When C3Se2 (space group Cmce) is calculated with rev-vdW-DF2, the energy of formation is 0.86 eV per atom.
We ran PBEsol on Pb3Zn3SeTe5 (space group Cm) and found that its energy of formation is -0.29 eV per atom.
We ran MS-PBEl on tetragonal CaOsCoC2 (space group I-4m2) and found that its energy of formation is 0.19 eV per atom.
When hexagonal TaTiIr6 (space group P-6m2) is calculated with OFR2 (remark: doubtful: it includes the strain energy of another functional's geometry), the energy of formation is -0.69 eV per atom.
When orthorhombic Ti3MoAl2 (space group Cmmm) is calculated with r2SCAN, the energy of formation is -0.42 eV per atom.
When tetragonal Li4Cl2IBr (space group I-4) is calculated with LDA, the energy of formation is -1.84 eV per atom.
We ran r2SCAN on monoclinic Ba2SrWSe6 (space group C2/m) and found that its energy of formation is -1.41 eV per atom.
When ScHf3C2S2 (space group P3m1) is calculated with mBEEF, the energy of formation is -1.43 eV per atom.
We ran PBEsol on orthorhombic Mg4Sn3 (space group Immm) and found that its energy of formation is -0.16 eV per atom.
When monoclinic Ta5Au7 (space group C2/m) is calculated with MACE-MPA-0 (machine-learned potential), the energy of formation is 0.00 eV per atom.
We ran PBEsol on tetragonal LiAgGa2Se4 (space group I-4) and found that its energy of formation is -0.65 eV per atom.
We ran HSE06 on tetragonal IrPtNi3Al5 (space group P4mm) (remark: doubtful: it includes the strain energy of another functional's geometry) and found that its energy of formation is -0.90 eV per atom.